First-principles data

[PBEsol] Ti₃MoRuCo (P4mm), +1% biaxial strain in the (001) plane: density of electronic states g(E) within roughly 0.2 eV on either side of the Fermi level = 0.794 states/eV per atom, spin polarization near the Fermi level = -8.44 %, maximum local spin moment = 0.408 μ_B
[SCAN] La₂AsO₂ (I4/mmm) (remark: doubtful): density of electronic states g(E) within roughly 0.2 eV on either side of the Fermi level = 0.210 states/eV per atom
[PBE] Ir2PtNiSi4 (Pm), +1.2% uniaxial strain along [100]: density of electronic states g(E) within roughly 0.2 eV on either side of the Fermi level = 0.265 states/eV per atom, E_strained − E_unstrained = 1.774 meV per atom, uniaxial stress σ (positive in tension) = 3.284 GPa
[PW91+SOC] TiPt (R-3m): density of electronic states g(E) within roughly 0.2 eV on either side of the Fermi level = 1.357 states/eV per atom, mean Fermi speed = 3.135 10⁵ m/s
[r2SCAN+rVV10] Mn₂GaAl₂Pb (P4mm): density of electronic states g(E) within roughly 0.2 eV on either side of the Fermi level = 0.534 states/eV per atom, spin polarization near the Fermi level = -31.84 %, maximum local spin moment = 3.193 μ_B
[PBEsol] NiCu₄Al₂ (R3m), +0.75% biaxial strain in the (0001) plane: density of electronic states g(E) within roughly 0.2 eV on either side of the Fermi level = 0.396 states/eV per atom
[r2SCAN] Bi-I (remark: doubtful): density of electronic states g(E) within roughly 0.2 eV on either side of the Fermi level = 0.033 states/eV per atom
[r2SCAN] ordered AlW₀.₅Mo₀.₅ (C2/m), +2% biaxial strain in the (001) plane, other dimensions held: density of electronic states g(E) within roughly 0.2 eV on either side of the Fermi level = 0.486 states/eV per atom, mean Fermi speed = 6.579 10⁵ m/s, E_strained − E_unstrained = 17.58 meV per atom, average of the two in-plane principal stresses (tension taken as positive) = 8.945 GPa
[r2SCAN] LuYZrTa (Pmm2): density of electronic states g(E) within roughly 0.2 eV on either side of the Fermi level = 0.963 states/eV per atom, mean Fermi speed = 2.617 10⁵ m/s
[revPBE] TiWC (P3m1): density of electronic states g(E) within roughly 0.2 eV on either side of the Fermi level = 0.317 states/eV per atom, mean Fermi speed = 2.249 10⁵ m/s
[PBEsol] RuCoPtCu (P4mm): density of electronic states g(E) within roughly 0.2 eV on either side of the Fermi level = 0.882 states/eV per atom, mean Fermi speed = 3.157 10⁵ m/s, spin polarization near the Fermi level = -19.30 %, maximum local spin moment = 0.472 μ_B
[PBE] Ni₆MgAlC₂ (P4/mmm), +3% biaxial strain in the (001) plane: density of electronic states g(E) within roughly 0.2 eV on either side of the Fermi level = 0.570 states/eV per atom, E_strained − E_unstrained = 20.89 meV per atom, average of the two in-plane principal stresses (tension taken as positive) = 9.550 GPa
[WC] Mg2Co3Cu3C2 (P-4m2): density of electronic states g(E) within roughly 0.2 eV on either side of the Fermi level = 0.590 states/eV per atom
[revPBE] CoPtGe2 (P21): density of electronic states g(E) within roughly 0.2 eV on either side of the Fermi level = 0.465 states/eV per atom
[PBE+D3(BJ)] Tl (Im3̄m): density of electronic states g(E) within roughly 0.2 eV on either side of the Fermi level = 0.463 states/eV per atom, mean Fermi speed = 12.46 10⁵ m/s, direction-averaged Drude plasma frequency = 8.445 eV, ρ × λ (directional average) = 9.361 10⁻¹⁶ Ω m², energy relative to hcp = 6.47 meV per atom
[PBE] Mo₂SiN (P4/mmm): density of electronic states g(E) within roughly 0.2 eV on either side of the Fermi level = 0.963 states/eV per atom, mean Fermi speed = 3.260 10⁵ m/s
[PBE] La2Co2AlAs (P4mm), +0.5% biaxial strain in the (001) plane: density of electronic states g(E) within roughly 0.2 eV on either side of the Fermi level = 0.659 states/eV per atom, spin polarization near the Fermi level = 19.13 %, maximum local spin moment = 0.595 μ_B, E_strained − E_unstrained = 0.413 meV per atom, average of the two in-plane principal stresses (tension taken as positive) = 0.568 GPa
[PBE] FePtLiNi (Pmmm): density of electronic states g(E) within roughly 0.2 eV on either side of the Fermi level = 0.711 states/eV per atom, mean Fermi speed = 3.459 10⁵ m/s, spin polarization near the Fermi level = -61.67 %, maximum local spin moment = 3.012 μ_B
[PBEsol] GaSb (I-4m2), at 1 GPa: density of electronic states g(E) within roughly 0.2 eV on either side of the Fermi level = 0.375 states/eV per atom, mean Fermi speed = 12.41 10⁵ m/s
[rev-vdW-DF2] NbW₂Mo₃ (C2/m), +1.6% biaxial strain in the (010) plane: density of electronic states g(E) within roughly 0.2 eV on either side of the Fermi level = 0.475 states/eV per atom
[LDA] TaSn₂S₃Se₃ (P3m1): density of electronic states g(E) within roughly 0.2 eV on either side of the Fermi level = 0.235 states/eV per atom
[vdW-DF-C09] ilmenite TiFeO3 (R-3), +1% biaxial strain in the (0001) plane: density of electronic states g(E) within roughly 0.2 eV on either side of the Fermi level = 0.451 states/eV per atom, spin polarization near the Fermi level = -100 %, maximum local spin moment = 3.602 μ_B; vs measured: unstrained TiFeO3 (R-3): ordered moment = 4 μB (for Fe, approximate, neutron diffraction)
[r2SCAN+rVV10] RhPtCu₆ (P6̄m2): density of electronic states g(E) within roughly 0.2 eV on either side of the Fermi level = 0.506 states/eV per atom
[PBEsol] RuFe₄ (Fmmm), +5.4% shear strain between [001] and [100]: density of electronic states g(E) within roughly 0.2 eV on either side of the Fermi level = 0.960 states/eV per atom, spin polarization near the Fermi level = 13.64 %, maximum local spin moment = 2.371 μ_B, E_strained − E_unstrained = 14.95 meV per atom, shear component of the stress tensor = 7.631 GPa